DFT results

Q: What does LDA give for Ta5GaB2 (space group Fmmm)?
A: The density of states within about 0.4 eV of the Fermi energy is 0.474 states/eV per atom.

Q: What does r2SCAN give for a (001) film of Ba3Au2Ge4 (about 9 Å thick (on the ordered crystal's own axes), with Sr for the outermost Ba)?
A: The workfunction is 3.64 eV.

Task: estimate the PBEsol+D3 result for an iodine-on-chlorine substitution in N5S5Cl (space group C2/c) (1 in every 4 substituted) (remark: doubtful: it includes the strain energy of another functional's geometry).
Answer: substitution energy 0.56 eV

Task: estimate the vdW-DF3-opt2 result for a neutral missing mercury atom (next to 3 S and 1 Se) in Hg3S2Se (space group Cm) (36-atom host supercell, chemical potentials taken from the elemental phases) (remark: doubtful: it includes the strain energy of another functional's geometry).
Answer: defect formation enthalpy ΔHf 1.96 eV

Q: What does RPA@r2SCAN give for Fe4Si3Ge (space group Im-3m)?
A: The ΔH_mix relative to FeSi (Pm-3m) and FeGe (Pm-3m) is 28.34 meV/atom.

Task: estimate the r2SCAN result for the (001) surface of Co4InO8 (space group F-43m) (4.1 Å film).
Answer: E_vac − E_CBM 5.76 eV

Q: What does BLYP give for a (110) film of TiRh8 (about 11 Å thick ({100} on the underlying cubic axes), with Pt for the outermost Rh)?
A: The workfunction is 4.95 eV.

Task: estimate the PBEsol result for AlZr3N (space group Cmcm).
Answer: ΔHf -1.09 eV atom⁻¹